We ran LAK on r²SCAN geometries on an In atom (bonded to 5 O at 2.06 to 2.23 Å) in amorphous multicomponent oxide with In, Ga and Zn cations in a mole ratio of 2:1:2 (quenched sample no. 4, free of defects) (remark: such values missed their lab check, which had only other elements; a learned potential made the glass) and found that its nuclear quadrupole interaction constant C_Q(¹¹⁵In) is 83 MHz. When an In atom (bonded to 4 O and 1 H; to 5 O without the defect; 1.87 Å from the defect) at an O vacancy holding two H (charge 0; as two H on metals; the missing O was bonded to 2 In and 2 Zn; nearest metals In at 2.1 Å, Zn at 2.2 Å, Zn at 2.3 Å, In at 2.3 Å and Zn at 3.3 Å) in amorphous indium zinc oxide with an atomic In:Zn ratio of 2:1 is calculated with HSE06 on r²SCAN geometries (remark: such values missed their lab check, which had only other elements; a learned potential made the glass), the nuclear quadrupole interaction constant C_Q(¹¹⁵In) is 312 MHz. When an In atom (bonded to 6 O; 2.98 Å from the defect) at an O vacancy holding two H (charge +2; as one H on metal and a hydroxyl; the missing O was bonded to 1 In, 1 Ga and 1 Zn; nearest metals Zn at 1.9 Å, Ga at 2.0 Å, In at 2.5 Å, Ga at 2.7 Å and Ga at 3.1 Å) in amorphous InGaZnO4 is calculated with HSE06 on r²SCAN geometries (remark: such values missed their lab check, which had only other elements; a learned potential made the glass; the sign means little, as η is near 1), the nuclear quadrupole interaction constant C_Q(¹¹⁵In) is -177 MHz. When an In atom (bonded to 5 O; 3.54 Å from the defect) at interstitial H (charge -1; as a hydroxyl; nearest metals Zn at 2.4 Å, Zn at 2.5 Å, In at 2.5 Å, In at 2.9 Å and In at 3.3 Å) in amorphous In-Ga-Zn oxide (In:Ga:Zn = 5:1:3) is calculated with r2SCAN (remark: such values missed their lab check, which had only other elements; a learned potential made the glass; it may ionize in a larger cell; metals trap two of the electrons, and in HSE06 such forms are almost never as stable as charge +1; includes a lasting rearrangement of the glass), the nuclear quadrupole interaction constant C_Q(¹¹⁵In) is 218 MHz and the quadrupole asymmetry parameter η is 0.65. When an In atom (bonded to 6 O at 2.09 to 2.47 Å) in amorphous multicomponent oxide with In, Ga and Zn cations in a mole ratio of 2:1:3 (quenched sample no. 2, free of defects) is calculated with LAK on r²SCAN geometries (remark: such values missed their lab check, which had only other elements; a learned potential made the glass; the sign means little, as η is near 1), the nuclear quadrupole interaction constant C_Q(¹¹⁵In) is -227 MHz. When an In atom (bonded to 5 O at 2.09 to 2.27 Å) in amorphous indium gallium oxide with an atomic In:Ga ratio of 3:1 (quenched sample no. 1, free of defects) is calculated with r2SCAN (remark: such values missed their lab check, which had only other elements; a learned potential made the glass), the nuclear quadrupole interaction constant C_Q(¹¹⁵In) is -179 MHz and the quadrupole asymmetry parameter η is 0.88. When an In atom (bonded to 4 O; to 5 O without the defect; 2.19 Å from the defect) at an O vacancy holding one H (charge -1; as H on metal; the missing O was bonded to 3 In; nearest metals In at 1.8 Å, In at 1.9 Å, In at 2.2 Å, In at 3.5 Å and In at 3.5 Å) in am-In2O3 is calculated with LAK on r²SCAN geometries (remark: such values missed their lab check, which had only other elements; a learned potential made the glass; it may ionize in a larger cell; metals trap two of the electrons, and in HSE06 such forms are almost never as stable as charge +1), the nuclear quadrupole interaction constant C_Q(¹¹⁵In) is -365 MHz. When an In atom (bonded to 6 O at 2.09 to 2.28 Å) in amorphous In-Ga oxide (In:Ga = 1:2) (defect-free, quenched sample 2) is calculated with r2SCAN (remark: such values missed their lab check, which had only other elements; a learned potential made the glass), the nuclear quadrupole interaction constant C_Q(¹¹⁵In) is 184 MHz and the quadrupole asymmetry parameter η is 0.76. When an In atom (bonded to 6 O at 2.11 to 2.36 Å) in amorphous indium zinc oxide with an atomic In:Zn ratio of 1:2 (quenched sample no. 1, free of defects) is calculated with HSE06 on r²SCAN geometries (remark: such values missed their lab check, which had only other elements; a learned potential made the glass), the nuclear quadrupole interaction constant C_Q(¹¹⁵In) is 283 MHz. We ran r2SCAN on an In atom (bonded to 5 O; 3.15 Å from the defect) at interstitial H (charge -1; as a hydroxyl; nearest metals Ga at 2.6 Å, In at 2.6 Å, In at 2.6 Å, In at 2.7 Å and In at 3.2 Å) in amorphous In-Ga oxide (In:Ga = 1:1) (remark: such values missed their lab check, which had only other elements; a learned potential made the glass; it may ionize in a larger cell; metals trap two of the electrons, and in HSE06 such forms are almost never as stable as charge +1) and found that its nuclear quadrupole interaction constant C_Q(¹¹⁵In) is 320 MHz and its quadrupole asymmetry parameter η is 0.38. We ran r2SCAN on an In atom (bonded to 4 O and 1 H; to 5 O without the defect; 1.95 Å from the defect) at an O vacancy holding one H (charge -1; as H on metal; the missing O was bonded to 3 In and 1 Zn; nearest metals Zn at 1.9 Å, In at 2.2 Å, In at 2.2 Å, In at 2.8 Å and Zn at 3.5 Å) in amorphous multicomponent oxide with In, Ga and Zn cations in a mole ratio of 2:1:1 (remark: such values missed their lab check, which had only other elements; a learned potential made the glass; it may ionize in a larger cell; metals trap two of the electrons, and in HSE06 such forms are almost never as stable as charge +1; the sign means little, as η is near 1) and found that its nuclear quadrupole interaction constant C_Q(¹¹⁵In) is 231 MHz and its quadrupole asymmetry parameter η is 0.97. We ran LAK on r²SCAN geometries on an In atom (with a share of the trapped electrons; neighbours O at 2.12, 2.12, 2.17 and 2.31 Å; nearest metal Ga at 2.56 Å; 1.72 Å from the defect) at an O vacancy (charge 0; the missing O was bonded to 1 In, 2 Ga and 1 Zn; nearest metals Ga at 1.6 Å, In at 1.7 Å, Ga at 2.1 Å, Zn at 2.5 Å and Zn at 3.6 Å) in amorphous multicomponent oxide with In, Ga and Zn cations in a mole ratio of 1:2:1 (remark: such values missed their lab check, which had only other elements; a learned potential made the glass) and found that its nuclear quadrupole interaction constant C_Q(¹¹⁵In) is -225 MHz and its quadrupole asymmetry parameter η is 0.78.